Computed values

## α-quartz SiO2 [P3_221], Ir-for-Si substitution (Ir_Si), charge +2, spin 1/2, about C2 symmetry, nucleus: Si with 4 O at 1.58 to 1.74 Å, 3.2 Å from the atom with the most spin, mean of 2 alike
r2SCAN on HSE06 geometries results
atomic spin population (Voronoi partitioning): 0.003 electrons

## diamond (C), substitutional La dopant (La_C), charge -1, defect conc. 1E20 cm-3, w/o free-carrier scattering
r2SCAN + T-matrix and Boltzmann transport results
remark: this method missed its lab check on dopants that give free carriers
⟨τ_ph-def⁻¹⟩ at 4 THz: 780 ns⁻¹
⟨τ_ph-def⁻¹⟩ at 6 THz: 66 ns⁻¹
⟨τ_ph-def⁻¹⟩ at 8 THz: 45 ns⁻¹
⟨τ_ph-def⁻¹⟩ at 12 THz: 75 ns⁻¹
⟨τ_ph-def⁻¹⟩ at 16 THz: 150 ns⁻¹
⟨τ_ph-def⁻¹⟩ at 24 THz: 170 ns⁻¹

## wurtzite GaN with Mg on 8.33% of the cation sites and Hf on 8.33% of the cation sites, stress-free, one quasi-random Ga40Mg4Hf4N48 cell
DFT (LDA) results
remark: not checked against measurements
squared thickness-mode coupling factor k_t²: 4.6 %

## clean Si(111)-2×2 with adatoms, band of the wag of BH2 bonded to Si (one mode per cell) at the reacting site after the step BH3(g) → BH2* + H* (at an adatom and the nearest rest atom (bare Si and bare Si)), 1.5 nm² cell
DFT (PBEsol) results
remark: not checked against measurements; the product may have lower forms; rough, from few k-points
IR intensity per cell summed over both in-plane directions: 11 km/mol

## F_O defect in amorphous InGaZnO4, on O site, pre-defect bond distances to Ga/Zn/In = 1.84/1.96/2.19 Å
DD-PBE0 results
remark: a learned potential made the glass; not checked against measurements; one site in one model
reaction energy for filling the oxygen vacancy with ½F2 (charge state 0 → +1, Fermi level at the CBM, negative if favorable): -4.55 eV
reaction energy for filling the oxygen vacancy with ½F2 (charge state +2 → +1, Fermi level at the CBM, negative if favorable): -4.66 eV

## AlN(10-10), with one OH on each top Al and one H on each top N, after adsorbing 6.5 HCl per nm², 0.93 nm² cell
r2SCAN+rVV10 results
remark: a rebuilt layer, which a real surface needn't reach; from a provisional projection; the starting surface has a lower form
mean ICOHP per H-N bond, added H with 1 N neighbors: -8.47 eV
average H–N ICOBI of added H atoms coordinated to 1 N: 0.80

## amorphous In-Ga-Zn-O (In:Ga:Zn = 1:3:2), O atom (bonded to 3 Ga; 2.84 Å from the defect) at an O vacancy holding two H (charge +2; as one H on metal and a hydroxyl; the missing O was bonded to 2 Ga and 1 Zn; nearest metals Ga at 1.9 Å, Ga at 2.0 Å, Zn at 2.9 Å, Ga at 3.3 Å and Ga at 3.3 Å)
LAK on r2SCAN geometries results
remark: such values missed their lab check; a learned potential made the glass
nuclear quadrupole coupling constant C_Q of ¹⁷O: 5.54 MHz

## gas-phase abstraction Ni(tmeda)Cl2 + SiH3 → Ni(tmeda)Cl + SiH3Cl, tmeda: tetramethylethylenediamine
ωB97M-V//ωB97X-D3(BJ) (ωB97X-V for some structures) results
remark: this method missed its lab check on activation energies
H(TS) − H(separated reactants) at 298 K on the doublet (S = 1/2) surface: -107.5 kJ mol⁻¹

## ZnO [P6_3mc], Al on Zn's site at the I1 stacking fault on (0001), charge state +1
DFT (r2SCAN) results
remark: not checked against measurements
dopant segregation energy at the site closest to the fault plane, taken from the side of the polar fault with the lower dopant energy, negative values meaning segregation is favored: 0.029 eV
dopant segregation energy at the most favorable site near the fault, taken from the side of the polar fault with the lower dopant energy, negative values meaning segregation is favored: 0.002 eV

## unsupported (101) nanosheet comprising 8 cationic layers of orthorhombic Pca21-ZrO2, P ∥ c, 4 H2O(ads) per face and 1 H⁺ transferred (+ face → − face) per 37 Å² cell
r2SCAN+rVV10 results
remark: not checked against measurements
ECoN in cation layer 7 (numbered from the positive face of the polarization): 6.7
ECoN in cation layer 8 (numbered from the positive face of the polarization): 6.6

## MoO(C6H6)* → Mo(C6H6)* + O* on Mo(110) precovered with 10.7 O/nm², slab area 1.12 × 10⁻¹⁴ cm² per cell
RPBE//rev-vdW-DF2 results
remark: the layer rearranges into a higher form than its reference, and a lower one may exist; the layer has a lower arrangement that the search missed; the barrier may be far too high, as the path may not begin at the reactant's lowest pose; only an estimate, as no saddle converged
E_a from the adsorbed reactant: 1.79 eV

## hydrolysis of a silicon nitride cage cluster (Si4(NH)6, SiH-NH at the reacting corner, H at the others) at that corner's Si–N bond in water with assistance from H3PO4, 3 extra explicit H2O, [etchant] = 1 M, associative pathway
ωB97M-V/C-PCM//B3LYP-D4 results
remark: this method missed its lab check; no saddle was found, so a constrained structure stands in for it
G_rel of the 1st TS (forming Si–O bond, 25 °C, zero at separated reactants): 25.5 kJ mol⁻¹

## Ti_ads on free-standing monolayer penta-PdS2
hybrid DFT (HSE06) results
favoured charge state q for E_F in the middle of the gap: 0.00 e
largest stable q (signed): 0.00 e
minimum stable charge state: -1 e

## subsurface H interstitial at the Al-terminated Al3Ti(110) surface, 1.4 H nm⁻², minimum-energy subsurface site no deeper than 2.15 Å
rev-vdW-DF2 results
largest atomic displacement in the host lattice: 0.29 Å
host deformation energy: 0.17 eV

## the gas-phase dissociative ionization e⁻ + B(OiPr) → B + OiPr⁺ (rearranged) + 2 e⁻
CCSD(T)//ωB97X-D3(BJ) results
remark: not checked against measurements
reaction threshold energy from thermochemistry at 0 K: 11.95 eV

## the gas-phase reaction TiMe2 → TiMe + Me
a collision-limit estimate on ωB97M(2)//PBE0-D3(BJ) results
remark: not checked against measurements
log10(k∞,max/s⁻¹) at 200 °C: -12.4
log10(k∞,max/s⁻¹) at 300 °C: -7.3
log10(k∞,max/s⁻¹) at 400 °C: -3.8